Computed values

underdense amorphous InGaZnO4 of density 4.75 g/cm³, Zn atom (bonded to 4 O; 3.65 Å from the defect) at an O vacancy (charge +2; the missing O was bonded to 1 In, 1 Ga and 1 Zn; nearest metals Zn at 2.0 Å, In at 2.3 Å, Ga at 2.9 Å, Zn at 3.2 Å and Ga at 3.3 Å) | r²SCAN (remark: not checked against measurements; a learned potential made the glass; without the cell's charged background, about 0.2 eV higher per unit of positive charge; with the core hole its sign may differ) | initial-state Zn 1s core-level binding energy shift relative to the Zn average in the defect-free film: 0.32 eV | initial-state ΔBE(Zn 1s) vs. the same atom without the defect: -0.11 eV